- ordered Ta₁.₅Nb₀.₅O₅ in #8, -0.75% (100) biaxial strain: PBEsol energy relative to the unstrained structure 1.844 meV/atom, average in-plane normal stress (+ tensile, − compressive) -2.390 GPa